compound	system	functional	remark	thermochemical threshold energy at 0 K [eV]
gas-phase dissociative ionization e⁻ + CoCp(PH3) → CoCp + PH3⁺ + 2 e⁻	-	ωB97M-V//ωB97X-D3(BJ)	not checked against measurements	11.26
gas-phase dissociative ionization e⁻ + NiH(acac) → Ni(acac)⁺ + H + 2 e⁻	acac: acetylacetonato	r2SCAN-D4//ωB97X-D3(BJ)	not checked against measurements	9.63
gas-phase dissociative ionization e⁻ + HiPr-fmd → CH3CHNHCHNCH(CH3)2⁺ + CH3 + 2 e⁻	parent molecule: N,N'-diisopropylformamidine	ωB97M-V//ωB97X-D3(BJ)	-	9.18
gas-phase dissociative electron attachment e⁻ + SnMe(OMe)3 → SnMe(OMe)2⁻ + OCH3	-	ωB97M-V//ωB97X-D3(BJ)	not checked against measurements	0.80